Computed values

ordered SrZr₀.₅Ti₀.₅O₃ in I4/m, No. 87, (110) biaxial strain, ε = +3%; PET-OMat-S (machine-learned potential); energy relative to the unstrained cell 23.31 meV/atom; mean in-plane stress, positive in tension 8.939 GPa
15R-SiC, (0001) biaxial strain, ε = -0.5%; MEAM (force field); energy relative to the unstrained cell 0.970 meV/atom; mean in-plane stress, positive in tension -3.012 GPa
rutile-type RuO₂, (001) biaxial strain, ε = +1.2%; GFN1-xTB (tight binding); energy relative to the unstrained cell 3.489 meV/atom; mean in-plane stress, positive in tension 3.246 GPa
CoFe in Cm, No. 8, +1.6% [100] uniaxial strain; MEAM (force field); energy relative to the unstrained cell 1.036 meV/atom; uniaxial stress, positive in tension 1.732 GPa
B27 TiSi, (100) biaxial strain, ε = +2%; MACE-MPA-0 (machine-learned potential); energy relative to the unstrained cell 8.160 meV/atom; mean in-plane stress, positive in tension 4.414 GPa
In3GaSbP3 in R3m, -1% biaxial strain in the (0001) plane; DFT (LDA); energy relative to the unstrained cell 2.169 meV/atom; mean in-plane stress, positive in tension -1.335 GPa
alpha-quartz SiO₂ in P3₁21, No. 152, ε_biax = +2.4% in the (0001) plane, all other strains zero; DFT-PBEsol; energy relative to the unstrained cell 2.477 meV/atom; mean in-plane stress, positive in tension 1.594 GPa
wolframite-type ScTaO₄, +1.5% [001] uniaxial strain; SevenNet-l3i5 (machine-learned potential); energy relative to the unstrained cell 1.687 meV/atom; uniaxial stress, positive in tension 3.038 GPa
ordered Ge₀.₄Si₀.₆C in P3m1, No. 156, (0001) biaxial strain, ε = -1.5%; DFT-PBE; energy relative to the unstrained cell 8.919 meV/atom; mean in-plane stress, positive in tension -8.614 GPa
SrTiO₃ in P4mm, No. 99, (001) biaxial strain, ε = -0.8%; DFT-PBEsol; energy relative to the unstrained cell 1.676 meV/atom; mean in-plane stress, positive in tension -2.819 GPa
wurtzite BP, +3% [11-20] uniaxial strain; DFT-PBE; energy relative to the unstrained cell 12.12 meV/atom; uniaxial stress, positive in tension 10.88 GPa
ordered Si₀.₅Sn₀.₅ in P3m1, No. 156, (11-20) biaxial strain, ε = +1%; GFN1-xTB (tight binding); energy relative to the unstrained cell 1.669 meV/atom; mean in-plane stress, positive in tension 0.951 GPa
ZrBeSi in P63/mmc, +1.5% biaxial strain in the (10-10) plane, other dimensions held; CHGNet 0.3.0 (machine-learned potential); energy relative to the unstrained cell 5.092 meV/atom; mean in-plane stress, positive in tension 3.795 GPa
ZrTi₂SnS₈ in C2/m, No. 12, -1.5% [100] uniaxial strain; GFN1-xTB (tight binding) (remark: doubtful: it relaxed to a cell whose proportions differ from the given one's by over 8%); energy relative to the unstrained cell 0.846 meV/atom; uniaxial stress, positive in tension -0.626 GPa
BaTiO3 in Amm2, -1.2% biaxial strain in the (001) plane; DFT-PBE; energy relative to the unstrained cell 4.117 meV/atom; mean in-plane stress, positive in tension -3.872 GPa
Ga₂AlSb₃ in I-4m2, No. 119, ε_biax = -3% in the (001) plane, all other strains zero; MACE-MPA-0 (machine-learned potential); energy relative to the unstrained cell 20.30 meV/atom; mean in-plane stress, positive in tension -3.892 GPa
HfZrTi2O8 in I-4, +1% biaxial strain in the (001) plane; MACE-MPA-0 (machine-learned potential); energy relative to the unstrained cell 2.902 meV/atom; mean in-plane stress, positive in tension 4.137 GPa
CaH₁₂O₆Br₂ in P321, No. 150, -0.5% [0001] uniaxial strain; MACE-MPA-0 (machine-learned potential); energy relative to the unstrained cell 0.021 meV/atom; uniaxial stress, positive in tension -0.120 GPa
cotunnite-type PbF₂, (001) biaxial strain, ε = +1.2%; PET-OMAD-S (machine-learned potential); energy relative to the unstrained cell 1.064 meV/atom; mean in-plane stress, positive in tension 0.890 GPa
SnBiSbTe₄, 2D sheet, in-plane uniaxial ε = +2%, ⊥ shortest lattice translation; PET-OMat-S (machine-learned potential); energy relative to the unstrained cell 1.581 meV/atom; uniaxial stress, positive in tension 1.054 N/m
CaZn2 in P6/mmm, -1% biaxial strain in the (0001) plane; DFT-PBE (remark: doubtful); energy relative to the unstrained cell 0.184 meV/atom
hexagonal Ge₂Sb₂Te₅, +2.4% [0001]/[1-100] shear strain; rev-vdW-DF2; energy relative to the unstrained cell 1.884 meV/atom; shear stress 0.856 GPa
ordered LiTa₀.₅Nb₀.₅O₃ in R-3, No. 148, ε_biax = +4.5% in the (0001) plane, all other strains zero; SevenNet-l3i5 (machine-learned potential); energy relative to the unstrained cell 36.27 meV/atom; mean in-plane stress, positive in tension 10.06 GPa
ordered GaTe₀.₅Se₀.₅ in P-3m1, No. 164, +0.75% [1-100] uniaxial strain; MACE-MPA-0+D3(BJ) (machine-learned potential); energy relative to the unstrained cell 0.297 meV/atom; uniaxial stress, positive in tension 0.466 GPa
In₆Se₅S, 2D sheet, uniaxial ε = +1% along the shortest lattice translation; DFT-PBEsol; energy relative to the unstrained cell 0.537 meV/atom; uniaxial stress, positive in tension 0.500 N/m
ordered Hf₀.₅Zr₀.₅Ni₃ in P-6m2, No. 187, (10-10) biaxial strain, ε = -1%; PET-OMat-S (machine-learned potential); energy relative to the unstrained cell 2.461 meV/atom; mean in-plane stress, positive in tension -3.120 GPa
Al₅BN₆ in R3, No. 146, +2.4% [0001] uniaxial strain, lateral dimensions fixed; PET-MAD-S 1.6+D3(BJ) (machine-learned potential); energy relative to the unstrained cell 6.275 meV/atom; uniaxial stress, positive in tension 8.831 GPa
ZnO in P4/mmm, No. 123, (001) biaxial strain, ε = -2%; DFT (LDA); energy relative to the unstrained cell 21.46 meV/atom; mean in-plane stress, positive in tension -13.63 GPa
CdSnO3 in C2/m, -1% biaxial strain in the (001) plane; PET-OMAD-S (machine-learned potential); energy relative to the unstrained cell 1.230 meV/atom; mean in-plane stress, positive in tension -1.482 GPa
GeSi₂ in P-3m1, No. 164, (0001) biaxial strain, ε = -1%; Tersoff (force field); energy relative to the unstrained cell 2.714 meV/atom; mean in-plane stress, positive in tension -2.112 GPa
ordered Si₀.₅Ge₀.₅ in Pmma, No. 51, -0.8% [001] uniaxial strain; DFT-PBE; energy relative to the unstrained cell 0.460 meV/atom; uniaxial stress, positive in tension -0.821 GPa
MgO2 in R-3m, +1.8% shear strain between [1-100] and [0001]; DFT (LDA); energy relative to the unstrained cell 0.540 meV/atom; shear stress 1.026 GPa